Relaxed structures from a DFT study of interstitial Be at the P core of the 30° Shockley partial in InP (F-43m)

They can include metastable forms and reference structures, such as a clean host or a free molecule. Learned potentials proposed many of the starting structures, and made any amorphous part.

The defect in the dipole's cell (BeIn288P288, charge +1, net moment 1 μB), relaxed in r2SCAN:
577
Lattice="22.3452 -20.4671 0.9988 21.172 20.4671 -0.9253 0 0 16.707" pbc="T T T"
P 13.002 9.812 -0.408
In 27.548 7.217 -0.252
In 15.437 10.643 -0.272
In 29.905 10.641 -0.33
P 17.9 6.392 -0.222
P 25.139 6.372 -0.195
In 20.323 7.233 -0.186
P 20.287 9.785 -0.203
P 27.51 9.773 -0.25
In 22.702 10.631 -0.196
P 15.467 13.2 -0.248
P 22.699 13.186 -0.155
In 17.892 14.048 -0.167
In 25.104 14.036 -0.186
In 17.988 3.844 -0.126
In 25.217 3.817 -0.137
P 17.963 16.604 -0.072
P 25.128 16.591 -0.097
P 13.425 -0.487 0.046
In 22.954 0.411 0.02
In 20.386 17.472 -0.047
In 28.002 -2.979 0.229
In 13.525 -3.025 0.32
P 32.977 -3.737 0.365
In 11.17 -6.564 0.509
In 32.948 -6.314 0.479
P 11.21 -4.049 0.545
P 8.732 -7.285 0.636
In 6.342 -2.996 0.766
In 35.417 -2.922 0.851
P 6.367 -0.435 0.94
In 4.037 0.471 1.02
P 42.957 -0.438 1.108
In 40.563 0.428 1.173
P 4.42 3.005 1.238
P 35.62 -0.392 1.284
In 6.878 3.826 1.289
P 6.928 6.383 1.403
In 35.924 3.889 1.523
P 35.966 6.441 1.563
In 9.369 7.181 1.577
P 11.902 2.891 1.692
P 33.518 3.131 1.693
In 31.144 7.285 1.708
P 31.127 9.831 1.74
In 11.789 10.687 1.663
P 9.907 -0.667 1.831
P 14.243 6.385 1.758
P 28.759 6.385 1.831
P 16.654 9.79 1.824
In 26.309 10.62 1.847
In 14.297 3.831 1.867
In 28.825 3.825 1.889
P 21.526 6.374 1.907
In 16.669 7.237 1.855
In 23.939 7.222 1.897
P 23.901 9.776 1.889
In 19.076 10.637 1.884
P 19.09 13.193 1.924
P 26.297 13.175 1.888
In 21.505 14.046 1.943
P 31.266 -0.45 1.978
P 19.192 2.971 1.967
P 26.424 2.968 1.955
In 21.606 3.821 1.973
P 21.56 16.603 2.039
In 23.969 17.469 2.014
P 16.919 -0.429 2.131
P 24.183 -0.445 2.103
In 12.218 0.364 2.114
In 19.328 0.418 2.113
In 26.583 0.415 2.067
P 19.527 -17.48 2.302
In 21.933 -16.619 2.251
P 22.005 -14.061 2.335
In 24.419 -13.21 2.336
In 22 -6.399 2.334
P 21.937 -3.843 2.258
P 29.236 -3.839 2.349
In 17.096 -2.984 2.29
In 24.35 -2.996 2.263
In 33.51 0.664 2.335
In 17.197 -13.193 2.401
P 24.446 -10.652 2.366
P 17.2 -10.637 2.43
In 19.61 -9.8 2.376
In 26.865 -9.806 2.406
P 19.588 -7.243 2.357
P 26.859 -7.249 2.376
P 14.707 -3.854 2.413
In 31.654 -2.947 2.39
P 31.735 -10.705 2.538
In 14.748 -6.412 2.454
In 29.28 -6.395 2.45
In 12.373 -9.827 2.576
P 12.356 -7.277 2.625
P 34.162 -7.21 2.596
In 9.948 -3.137 2.561
In 7.523 -6.449 2.734
In 36.598 -6.392 2.829
P 7.54 -3.901 2.804
P 36.658 -3.835 2.921
In 7.781 0.417 2.906
In 39.105 -3.004 3.023
P 2.952 -0.438 3.124
P 39.369 -0.456 3.244
In 0.568 0.438 3.174
In 36.979 0.377 3.355
P 8.115 2.932 3.382
P 37.096 2.962 3.576
In 10.57 3.721 3.703
P 10.584 6.303 3.7
In 34.772 7.266 3.671
In 32.377 3.987 3.81
P 32.341 6.516 3.801
In 12.993 7.222 3.824
P 13.004 9.792 3.765
In 29.923 10.651 3.842
In 27.556 7.234 3.922
P 27.522 9.789 3.926
In 15.429 10.644 3.901
P 15.455 13.204 3.929
P 15.529 2.965 3.973
P 30.031 2.969 3.966
In 17.955 3.822 4.032
In 25.222 3.821 4.04
P 17.888 6.376 3.95
P 25.151 6.377 3.982
In 20.31 7.226 3.987
P 20.285 9.781 3.972
In 22.701 10.633 3.98
P 22.71 13.191 4.021
In 17.88 14.046 4.015
In 25.119 14.047 3.99
In 30.128 0.39 4.105
P 22.818 2.968 4.066
P 17.941 16.601 4.119
P 25.176 16.608 4.077
In 20.361 17.466 4.136
P 27.739 -0.452 4.191
P 20.579 -0.441 4.181
In 15.659 0.414 4.2
In 22.976 0.416 4.175
P 23.132 -17.472 4.336
In 25.552 -16.609 4.332
In 20.724 -2.994 4.336
P 13.229 -0.45 4.335
In 18.314 -16.626 4.4
P 25.63 -14.054 4.426
In 20.795 -13.213 4.429
P 23.212 -7.248 4.428
In 18.379 -6.4 4.444
P 18.321 -3.843 4.366
P 25.57 -3.849 4.369
In 27.989 -2.994 4.412
P 18.385 -14.062 4.478
In 28.054 -13.209 4.484
P 20.814 -10.653 4.461
P 28.093 -10.648 4.503
In 16 -9.804 4.531
In 23.227 -9.805 4.451
P 15.976 -7.251 4.523
In 25.631 -6.405 4.453
P 32.99 -3.724 4.54
In 13.477 -3 4.483
P 13.601 -10.657 4.633
In 30.521 -9.802 4.605
P 30.536 -7.228 4.554
In 11.118 -6.388 4.697
In 32.951 -6.305 4.654
P 11.073 -3.803 4.74
P 8.73 -7.264 4.811
In 6.417 -3.012 4.932
In 35.457 -2.965 5.022
P 6.681 -0.45 5.061
In 33.596 0.657 5.133
In 4.254 0.43 5.165
P 42.874 -0.441 5.306
In 40.486 0.431 5.38
P 4.431 2.986 5.412
P 35.84 -0.469 5.488
In 6.862 3.828 5.455
P 6.926 6.387 5.574
In 35.95 3.897 5.682
P 35.975 6.447 5.749
In 9.354 7.216 5.751
In 11.791 10.685 5.829
P 11.83 2.885 5.878
P 33.563 3.107 5.867
P 14.227 6.363 5.932
In 31.138 7.296 5.908
P 31.126 9.839 5.923
In 14.258 3.801 6.017
In 28.813 3.831 6.035
P 28.754 6.391 6.006
In 16.655 7.224 6.019
P 16.648 9.781 5.995
In 26.311 10.619 6.023
P 19.193 2.974 6.128
P 26.414 2.969 6.136
In 21.607 3.823 6.144
P 21.527 6.376 6.078
In 23.941 7.222 6.069
P 23.902 9.776 6.064
In 19.072 10.63 6.057
P 19.093 13.186 6.096
P 26.297 13.173 6.069
In 21.508 14.045 6.115
P 16.984 -0.443 6.235
P 31.471 -0.378 6.181
In 19.376 0.424 6.245
P 21.569 16.602 6.204
In 23.977 17.475 6.176
P 24.16 -0.449 6.281
In 26.549 0.416 6.263
In 21.922 -16.615 6.43
P 21.933 -3.845 6.434
In 17.108 -2.997 6.442
In 24.346 -2.999 6.442
P 19.511 -17.478 6.478
P 22.001 -14.058 6.512
In 24.414 -13.201 6.513
P 24.448 -10.643 6.541
P 19.587 -7.244 6.533
In 21.998 -6.401 6.512
P 14.719 -3.866 6.539
P 29.263 -3.817 6.521
In 12.081 0.397 6.504
In 17.204 -13.187 6.581
P 17.201 -10.63 6.62
In 19.612 -9.8 6.554
In 26.869 -9.798 6.584
P 26.869 -7.238 6.551
In 14.761 -6.422 6.611
In 29.293 -6.379 6.622
In 31.683 -2.901 6.566
P 31.728 -10.68 6.717
In 12.375 -9.835 6.717
P 12.366 -7.287 6.723
P 34.16 -7.212 6.77
In 7.525 -6.457 6.919
In 9.922 -3.112 6.943
In 36.595 -6.397 7.018
P 7.524 -3.909 7.02
P 36.645 -3.842 7.13
In 39.083 -2.99 7.213
P 2.989 -0.43 7.22
In 0.596 0.437 7.296
In 7.664 0.444 7.261
P 39.307 -0.439 7.47
In 36.916 0.457 7.61
P 8.068 2.968 7.568
P 9.926 -0.628 7.737
P 37.098 3.012 7.766
In 10.524 3.765 7.867
P 10.565 6.337 7.873
In 34.761 7.282 7.851
P 13.004 9.8 7.938
In 32.364 3.906 7.958
P 32.351 6.461 7.969
In 12.983 7.233 7.984
In 29.908 10.642 8.022
P 15.553 2.983 8.13
P 29.997 3.003 8.132
P 17.895 6.392 8.12
In 27.549 7.219 8.103
P 20.285 9.785 8.148
P 27.512 9.776 8.105
In 15.434 10.637 8.075
P 15.466 13.195 8.106
In 30.18 0.456 8.211
In 17.968 3.846 8.187
In 25.214 3.82 8.223
P 25.14 6.374 8.161
In 20.318 7.233 8.158
In 22.701 10.631 8.155
P 22.7 13.186 8.199
In 17.891 14.045 8.186
In 25.107 14.036 8.167
P 27.787 -0.436 8.338
In 15.86 0.449 8.316
P 22.801 2.966 8.251
P 17.962 16.601 8.283
P 25.131 16.591 8.256
In 20.384 17.47 8.309
P 13.534 -0.488 8.409
P 20.576 -0.442 8.35
In 22.973 0.413 8.358
P 23.132 -17.474 8.506
In 25.551 -16.611 8.5
P 18.314 -3.852 8.534
P 25.582 -3.84 8.543
In 20.72 -2.995 8.511
In 18.329 -16.616 8.586
P 25.628 -14.055 8.596
In 20.8 -13.207 8.61
P 20.821 -10.648 8.638
In 23.234 -9.801 8.63
P 23.22 -7.243 8.604
In 18.373 -6.408 8.62
In 25.638 -6.396 8.628
In 13.544 -3.041 8.638
In 28.003 -2.98 8.58
P 18.392 -14.055 8.658
In 28.052 -13.214 8.656
P 28.09 -10.651 8.681
In 15.983 -9.79 8.715
P 15.955 -7.227 8.715
P 30.53 -7.222 8.734
P 32.976 -3.734 8.718
P 13.575 -10.626 8.817
In 30.513 -9.793 8.785
In 32.948 -6.311 8.829
In 11.176 -6.569 8.854
P 11.227 -4.049 8.878
P 8.738 -7.282 8.989
In 6.347 -3.008 9.115
In 35.416 -2.921 9.204
P 6.398 -0.443 9.267
In 4.059 0.468 9.368
P 42.954 -0.44 9.47
In 40.562 0.428 9.53
P 35.618 -0.391 9.638
P 4.403 3.005 9.6
In 6.848 3.841 9.65
P 6.915 6.395 9.763
In 35.926 3.889 9.878
P 35.969 6.441 9.921
In 9.344 7.228 9.932
P 9.981 -0.626 9.985
P 11.861 2.942 9.991
P 33.52 3.131 10.047
In 11.79 10.692 10.003
In 14.251 3.858 10.134
P 14.238 6.402 10.098
In 31.147 7.293 10.063
P 31.132 9.841 10.095
In 28.827 3.829 10.244
P 28.762 6.39 10.186
In 16.667 7.235 10.191
P 16.654 9.787 10.176
P 23.903 9.779 10.241
In 19.076 10.635 10.235
In 26.314 10.629 10.201
P 26.309 13.186 10.241
P 31.264 -0.45 10.332
P 19.152 2.964 10.311
P 26.426 2.969 10.311
In 21.586 3.825 10.329
P 21.518 6.376 10.256
In 23.937 7.224 10.25
P 19.092 13.191 10.278
In 21.507 14.045 10.297
P 17.051 -0.467 10.394
In 12.254 0.432 10.37
In 19.43 0.418 10.445
In 26.585 0.415 10.421
P 21.564 16.602 10.392
In 23.974 17.468 10.368
P 24.184 -0.443 10.455
In 21.933 -16.618 10.608
P 21.939 -3.841 10.606
In 17.133 -3.023 10.629
In 24.353 -2.995 10.615
P 19.527 -17.48 10.657
P 22.005 -14.06 10.69
In 24.419 -13.209 10.692
P 24.446 -10.651 10.721
In 19.613 -9.799 10.729
P 19.59 -7.242 10.708
P 26.858 -7.246 10.73
In 22.002 -6.398 10.686
P 29.235 -3.838 10.703
In 31.654 -2.946 10.744
In 33.508 0.665 10.689
In 17.199 -13.191 10.756
P 17.203 -10.634 10.787
In 26.865 -9.804 10.762
In 14.749 -6.386 10.814
In 29.28 -6.394 10.805
P 14.71 -3.808 10.772
P 31.725 -10.671 10.897
In 12.375 -9.809 10.934
P 34.163 -7.206 10.946
In 9.968 -3.084 10.856
P 12.357 -7.251 10.984
In 7.537 -6.431 11.086
In 36.598 -6.39 11.179
P 7.569 -3.877 11.152
In 7.832 0.432 11.193
P 36.658 -3.834 11.274
In 39.104 -3.004 11.377
P 2.971 -0.439 11.472
In 0.582 0.437 11.526
P 39.367 -0.456 11.599
In 36.977 0.377 11.709
P 8.134 2.94 11.723
P 37.097 2.961 11.93
In 10.574 3.775 12.014
P 10.578 6.341 12.046
In 34.773 7.274 12.025
P 13.005 9.812 12.114
In 32.379 3.991 12.163
P 32.343 6.52 12.155
In 12.984 7.25 12.151
In 15.434 10.652 12.25
In 29.933 10.675 12.195
P 30.034 2.971 12.319
P 17.855 6.345 12.303
P 25.152 6.382 12.334
In 20.297 7.205 12.339
In 27.56 7.244 12.275
P 20.276 9.765 12.325
P 27.53 9.802 12.28
In 22.696 10.625 12.332
P 15.457 13.21 12.281
In 25.122 14.048 12.343
P 15.353 2.894 12.351
P 22.811 2.968 12.415
In 17.968 3.796 12.408
In 25.22 3.825 12.39
P 22.712 13.186 12.374
In 17.883 14.049 12.367
P 25.188 16.611 12.427
P 27.735 -0.451 12.548
In 15.891 0.286 12.478
In 22.993 0.416 12.537
In 30.125 0.391 12.46
P 17.944 16.604 12.471
In 20.364 17.467 12.489
P 20.596 -0.442 12.552
P 13.336 -0.284 12.621
P 23.131 -17.473 12.694
In 25.549 -16.611 12.697
P 18.332 -3.848 12.726
P 25.569 -3.847 12.724
In 20.737 -2.998 12.69
In 18.315 -16.626 12.754
P 18.388 -14.063 12.831
P 25.628 -14.054 12.785
In 20.795 -13.211 12.785
In 28.049 -13.204 12.846
P 20.815 -10.65 12.816
In 23.228 -9.802 12.806
P 23.212 -7.244 12.783
In 18.386 -6.406 12.8
In 25.631 -6.402 12.808
In 27.989 -2.994 12.767
P 28.091 -10.645 12.862
In 16 -9.795 12.884
P 15.976 -7.237 12.878
P 30.535 -7.221 12.913
P 32.99 -3.724 12.893
In 13.495 -2.985 12.863
P 13.601 -10.647 12.987
In 30.517 -9.793 12.971
In 11.129 -6.317 13.046
In 32.952 -6.305 13.007
Be 13.535 1.815 13.008
P 11.063 -3.696 13.086
P 8.748 -7.231 13.166
In 6.429 -2.999 13.279
In 35.456 -2.964 13.375
P 6.737 -0.439 13.382
In 4.289 0.426 13.505
In 33.594 0.658 13.487
P 42.88 -0.441 13.655
In 40.49 0.431 13.732
P 35.838 -0.468 13.842
P 4.449 2.982 13.767
In 6.883 3.82 13.809
P 6.933 6.38 13.928
In 35.951 3.898 14.035
P 11.967 2.836 14.123
P 35.976 6.448 14.1
In 9.359 7.207 14.121
P 33.563 3.108 14.219
In 11.789 10.687 14.185
P 14.244 6.485 14.288
In 31.139 7.303 14.26
P 16.661 9.809 14.348
P 31.127 9.848 14.275
In 28.814 3.834 14.385
P 21.519 6.372 14.433
P 28.756 6.394 14.357
In 23.937 7.219 14.421
In 16.697 7.263 14.39
P 23.899 9.773 14.417
In 19.086 10.644 14.412
In 26.308 10.618 14.376
P 19.099 13.197 14.448
P 26.294 13.172 14.423
P 31.471 -0.379 14.535
P 19.178 2.955 14.501
P 26.416 2.97 14.483
In 21.604 3.821 14.493
In 14.342 3.988 14.532
In 21.514 14.05 14.467
In 23.984 17.479 14.526
P 16.999 -0.459 14.642
In 19.395 0.404 14.627
In 26.546 0.416 14.622
P 21.575 16.607 14.556
P 24.155 -0.447 14.651
P 19.512 -17.478 14.833
In 21.921 -16.616 14.787
P 21.933 -3.843 14.796
In 17.126 -3.017 14.81
In 24.347 -2.998 14.799
In 11.791 0.211 14.838
P 22 -14.058 14.867
In 17.205 -13.187 14.931
In 24.412 -13.199 14.87
P 24.447 -10.642 14.897
In 19.612 -9.797 14.91
In 26.868 -9.796 14.942
P 19.586 -7.24 14.895
P 26.869 -7.236 14.907
In 21.999 -6.399 14.869
P 14.72 -3.841 14.918
P 29.262 -3.815 14.877
In 31.683 -2.902 14.92
P 17.202 -10.631 14.968
In 14.757 -6.41 14.965
In 29.292 -6.377 14.982
P 31.73 -10.688 15.077
In 12.372 -9.814 15.066
P 12.357 -7.259 15.07
P 34.16 -7.21 15.125
In 7.521 -6.453 15.276
In 9.898 -3.082 15.337
In 36.595 -6.395 15.371
P 7.511 -3.908 15.373
P 36.646 -3.84 15.482
In 39.084 -2.989 15.565
P 3.004 -0.426 15.56
In 0.607 0.436 15.641
In 7.64 0.429 15.635
P 39.308 -0.439 15.821
P 8.121 2.948 15.904
In 36.917 0.457 15.962
P 37.097 3.012 16.119
P 10.6 6.273 16.211
In 34.759 7.283 16.199
P 9.82 -0.666 16.298
In 10.6 3.681 16.267
In 32.364 3.906 16.31
P 32.35 6.461 16.319
In 12.986 7.252 16.381
P 15.576 2.975 16.534
P 29.997 3.003 16.483
In 30.181 0.456 16.564
P 22.805 2.964 16.595
P 20.55 -0.442 16.749
P 27.788 -0.435 16.693
In 15.771 0.412 16.697
P 23.14 -17.474 16.858
In 18.327 -16.616 16.939
In 25.56 -16.613 16.852
P 25.632 -14.057 16.948
P 18.307 -3.843 16.917
P 25.582 -3.839 16.899
In 20.714 -2.996 16.874
P 18.391 -14.056 17.01
In 20.798 -13.207 16.964
In 28.057 -13.22 17.012
P 28.093 -10.656 17.035
P 20.819 -10.648 16.993
In 23.232 -9.799 16.984
P 23.219 -7.242 16.96
In 18.368 -6.401 16.982
In 25.637 -6.396 16.983
In 15.983 -9.795 17.061
In 30.517 -9.801 17.146
P 15.956 -7.234 17.058
P 30.532 -7.229 17.09
P 13.573 -10.625 17.16
